| Formula | Symmetry | Functional | Remark | Formation energy [eV per atom] |
|---|---|---|---|---|
| orthorhombic Pt$_{2}$Zr | Immm | r²SCAN | - | -1.09 |
| C15 Ni$_{2}$Zr | - | BLYP | doubtful: it includes the strain energy of another functional's geometry | -0.40 |
| MgTiTe2 | P63/mmc | mBEEF | - | -0.67 |
| Lu6TeSSe | Cm | PET-OMat-S (machine-learned potential) | - | -0.94 |
| trigonal GaCoMoC | P$\bar{3}$m1 | r²SCAN | - | -0.05 |
| Ni4Al | I4/m | GGA-PBEsol | - | -0.32 |
| trigonal BAl$_{2}$N$_{2}$As | P3m1 | GGA-PBEsol | - | -0.90 |
| NbIrCo2 | Amm2 | PET-OMat-S (machine-learned potential) | - | -0.30 |
| cubic InCoFeHf | F$\bar{4}$3m | LDA | - | -0.30 |
| orthorhombic Sn$_{2}$Ta | Fddd | r²SCAN | - | 0.01 |
| tetragonal CsIF | I4/mmm | GGA-PBEsol | - | -1.91 |
| trigonal Cu$_{3}$Ag$_{2}$Co | P3m1 | GGA-PBEsol | - | 0.21 |
| monoclinic Hg$_{4}$SSe$_{3}$ | C2/m | r²SCAN | doubtful | -0.08 |
| CdGeTeO6 | P312 | LDA | - | -1.64 |
| triclinic C$_{5}$H$_{4}$N$_{2}$O$_{3}$Te$_{2}$ | P$\bar{1}$ | r2SCAN+D3(BJ) | - | -0.28 |
| tetragonal Pt$_{3}$Zr$_{2}$Ca | P4/mmm | PET-OMat-S (machine-learned potential) | - | -0.99 |
| rhombohedral SnCd$_{3}$Se$_{2}$Te$_{2}$ | R3m | GGA-PBEsol | - | -0.37 |
| triclinic C$_{4}$H$_{5}$N$_{3}$Te | P$\bar{1}$ | r2SCAN+D3(BJ) | - | 0.05 |
| trigonal BiInRbH | P3m1 | r²SCAN | doubtful: it includes the strain energy of another functional's geometry | -0.34 |
| trigonal WNbS$_{3}$Se | P3m1 | r2SCAN-L | doubtful: it includes the strain energy of another functional's geometry | -0.96 |
| rhombohedral PbCd$_{3}$S$_{2}$Te$_{2}$ | R3m | r²SCAN | - | -0.55 |
| monoclinic AuCuSc$_{3}$ | P2/m | SCAN | doubtful: it includes the strain energy of another functional's geometry | -0.52 |
| V10Fe | C2/m | MACE-MPA-0 (machine-learned potential) | - | -0.06 |
| tetragonal ZrYGe | I4/mmm | HSE06 | doubtful: it includes the strain energy of another functional's geometry | -0.78 |